DFT results

- Y4SnAsS2 (space group P2/m): WC electronic density of states near the Fermi level (within about 0.2 eV) 0.355 states/eV per atom